First-principles data

formula & case & functional & remark & result \\
\hline
free-standing monolayer h-BN with a 21.8° tilt boundary of pentagons and heptagons, with N-N bonds & in a periodic sheet of 96 atoms & HSE06-D3(BJ) on r2SCAN+rVV10 geometries & - & computed gap between the filled and empty levels at Γ 4.17 eV \\
one S atom on free-standing monolayer h-BN with a Stone–Wales defect & at the permeation transition state, relaxed defect with two inequivalent sides, one labeled upper & HSE06-D3(BJ) on r2SCAN+rVV10 geometries & bonds of the sheet break open; new bonds form within the sheet; leaves out a step that changes one of the sheet's bonds; the atom heals the defect & computed band gap at Γ for a periodic sheet of 72 atoms 4.90 eV \\